Computed values

We ran r2SCAN-D4//ωB97X-D3(BJ) on gaseous LaI2⁻ (singlet, anion of: lanthanum diiodide) and found that its relative electronic energy of the triplet (singlet = 0) is 0.06 eV.

We ran CCSD(T)//ωB97X-D3(BJ) on the gas-phase ion-pair formation e⁻ + tBuF → CH3CF(CH2)CH3⁺ (rearranged) + H⁻ + e⁻ (parent molecule: tert-butyl fluoride) (remark: not checked against measurements) and found that its thermodynamic energy threshold E_thr at 0 K is 10.69 eV.

We ran RPBE on rescaled r2SCAN geometries on a free-standing (110) nanofilm (thickness 0.84 nm) of RhAl (Pm-3m) (4-atomic-layer-thick film) (remark: not checked against measurements) and found that its excess energy with respect to bulk at 0 K is 0.334 eV atom⁻¹ and its energy relative to bulk, normalised to the nominal surface area (T = 0 K) is 1.66 J/m².

We ran r2SCAN on the 12 non-hydroxyl O atoms (those within 4 Å of the defect) at interstitial H (charge +1; as a hydroxyl; nearest metals Zn at 2.4 Å, In at 2.5 Å, In at 2.8 Å, In at 3.0 Å and In at 3.1 Å) in amorphous In-Ga-Zn-O (In:Ga:Zn = 5:1:3) (remark: not checked against measurements; a learned potential made the glass; without the cell's charged background, about 0.2 eV higher per unit of positive charge) and found that its mean O 1s binding energy shift in the initial-state approximation, relative to the same atoms without the defect is 0.10 eV.

When a surface O atom (bonded to Si, and to Mo of the adsorbate; accepting an H bond from O; 0.6 Å below the adsorbate-free surface's top heavy atom) beside the adsorbed product of the step O-H* + O-Mo(NtBu)2(NMe2)* → (O)2Mo(NtBu)2* + HNMe2 (earlier: Mo(NtBu)2(NMe2)2 binds at O-H and loses NMe2 as HNMe2) on a-SiO2 (4.1 OH/nm²) (at a coverage of 0.69/nm²) is calculated with PBEsol ΔSCF on r2SCAN+rVV10 geometries (remark: its lab check passed, but had no case like this; one small patch, and a learned potential made the glass; the surface is metastable, as it has a lower form; the product may have lower forms), the O 1s binding energy (referenced to the vacuum level of the adsorbate-free surface, calibrated to one measured line) is 537.31 eV and the O 1s core-level shift with respect to the substrate line is -0.85 eV.

When a free-standing (101) film of 8 cation layers cut from polar orthorhombic (Pca21) ZrO2 (polar axis c, with 2 × (F⁻ added on the positive face and O replaced by F on the negative face) per 37 Å² cell) is calculated with HSE06 on r2SCAN+rVV10 geometries (remark: not checked against measurements; the k-mesh can miss a band edge), the Eea relative to the bulk conduction-band edge (positively polarised face) is 2.87 eV and the depth of the bulk conduction band minimum below the vacuum level of the negative polar face is 0.99 eV.

We ran PBE0-D3(BJ)//ωB97X-D3(BJ) on the gas-phase dissociative ionization e⁻ + Sc(MeCp)3 → Sc(MeCp)2 + MeCp⁺ + 2 e⁻ (remark: not checked against measurements; a ground state's spin is unsure) and found that its thermodynamic energy threshold E_thr at 0 K is 10.79 eV.

When Pt at an interstitial site (Pt_i) in beta-Si3N4 (net spin moment: 0 μB for charge 0, 1 μB for charge -1) is calculated with DD-r2SCAN (remark: one charge is never the lowest (negative U); such values missed their lab check), the vertical emission energy for radiative electron capture at charge state 0 is 1.02 eV, the vertical absorption energy for exciting an electron from the defect at charge -1 to the conduction band is 3.21 eV, the vertical PL energy, valence band hole captured by the defect at q = -1 is 3.74 eV and the vertical absorption energy for exciting a valence band electron to the defect at charge 0 is 5.93 eV.

We ran optB88-vdW//rev-vdW-DF2 on the reaction Rh(EtCp)(chd)* → Rh(cyclo[CH2CHCHCHCHCH])(EtCp)* + H* on Rh(111) (chd: 1,3-cyclohexadiene) (remark: this method puts whole depositions too far uphill) and found that its reaction energy E_rxn, non-interacting separate adsorbates is -2.11 eV.

When the aqueous half-reaction [VO2Cl2]⁻ + H2O + H⁺ + e⁻ ⇌ [VOCl2(OH)(H2O)]⁻ is calculated with ωB97M-V/SMD//B3LYP-D4 with no outer waters (remark: this method missed its lab check; the method's mean absolute error on like measurements is 0.49 V), the standard redox potential (vs. SHE) is 0.83 V.

We ran LC-ωPBE-D3(BJ)/SMD//B3LYP-D4 with no outer waters on the reaction [Ni(NH3)5(H2O)]²⁺ + NH3 ⇌ [Ni(NH3)6]²⁺ + H2O in aqueous solution (remark: the same calculation in ωB97M-V/SMD missed its lab check; the method's mean absolute error on like measurements is 8.8 log units) and found that its common logarithm of the equilibrium binding constant at 25 °C is 2.5.

We ran dielectric-dependent range-separated hybrid r2SCAN on Mo-substitutional Co in freestanding ML 2H-MoSe2 (remark: the defect holds the carrier little better than the perfect sheet does; such values missed their lab check) and found that its (-2/-1) CTL above the VBM is 2.32 eV, its (-2/-1) CTL below the CBM is 0.12 eV and its Fermi-level position of the -1/-2 charge-state transition, with the vacuum level as zero is -3.67 eV.